DFT results

Ag₂CdSiSe₄ in I4̄2m, #121, -0.5% uniaxial strain along [001] by B3LYP+SOC -> calculated band gap E_g 1.44 eV
Ba₂CdB₂O₆ in C2/m, #12 by BEEF-vdW -> volume per atom 14.3 Å³/atom
YPbO₂Cl in I4mm, #107 by DFT-HSE06 -> volume per atom 19.9 Å³/atom
hexagonal WC, +1.6% uniaxial strain along [0001] by DFT-HSE06 (remark: without LO-TO splitting) -> highest-frequency Γ mode without LO–TO splitting 633 cm⁻¹
ordered Sn₀.₄Ge₀.₂Si₀.₄ in R3̄m, #166 by DFT-HSE06 -> volume per atom 26.2 Å³/atom
VRu₂Mg in Fm3̄m, #225, at 10 GPa by HISS+SOC -> lowest q = 0 optical phonon frequency ν_opt (minus sign if imaginary) 182.9 cm⁻¹
FeAlH₆ in R3̄, #148 by PET-OMat-S (machine-learned potential) -> elastic tensor component C44 53.67 GPa, Voigt-Reuss-Hill Poisson ratio ν_VRH 0.088, longitudinal wave speed c_L in a polycrystal 5.978 km s⁻¹, v_t (polycrystal) 4.018 km s⁻¹, θ_D from the mean sound velocity 680.6 K
LaRu₂Ge₂ in I4/mmm, #139 by DFT-HSE06 -> density of states within about 0.2 eV of the Fermi energy 0.331 states/eV per atom
β-MoGe2 in I4/mmm, +3% shear strain between [001] and [100] by HSE12 -> lowest q = 0 optical phonon frequency ν_opt (minus sign if imaginary) 183.9 cm⁻¹
ZrNi₆Al in P4/mmm, #123, +3% biaxial strain in the (110) plane, other dimensions held by DFT-PBEsol -> lowest q = 0 optical phonon frequency ν_opt (minus sign if imaginary) 126.2 cm⁻¹
BaW₂Se₆ in C2/m, #12 by DFT-HSE06 -> calculated band gap E_g 1.04 eV
ordered KBa₀.₅Sr₀.₅Sb in P4̄m2, #115 by DFT-PBEsol (remark: doubtful) -> orientationally averaged electronic relative permittivity ε_r,∞ 6.217, directionally averaged long-wavelength refractive index 2.493